DFT results

ZrSn2S2Se4 in Cm, sheet, 2 layers by HSE06+D3 => average nearest-neighbour interatomic distance 2.615 angstrom, thickness d from the bottommost to the topmost atom 9.620 angstrom, average interlayer distance d 6.350 angstrom
Al2S2Se in C2/m by PET-MAD-S 1.6+D3(BJ) (machine-learned potential) => bulk modulus B 37 GPa
NbGa in I41/amd, (001) surface, 4.9 Å film by PBEsol => electronic density of states near the Fermi level (within about 0.2 eV) 0.374 states/eV per atom
LiYB4H16 in P-42m, neutral H interstitial, 44-atom cell, from the pure elements by rev-vdW-DF2 => defect formation enthalpy ΔH_f 2.43 eV
La2AuGe in P4/mmm, (110) surface, 5.1 Å film by r2SCAN => average nearest-neighbour interatomic distance 3.042 angstrom, extent of the slab's atomic coordinates along the surface normal 2.851 angstrom, shortest interatomic distance 3.002 angstrom
triclinic In3AlN2AsP in P1 by PET-OMat-S (machine-learned potential) => In3AlN2As2–In3AlN2P2 mixing energy (Pm endmembers as reference) 3.365 meV atom⁻¹
hexagonal Mn4NiAuN2(11-20) in P-6m2, 5.6 Å film by HSEsol => net magnetization 1.94 μB/atom
orthorhombic LiInS2, neutral indium vacancy (V_{In}), 32-atom cell by HSE06 => computed energy of the lowest unoccupied state relative to the highest occupied state 1.404 eV, total magnetic moment per cell 1 μB, maximum local spin moment 0.416 μB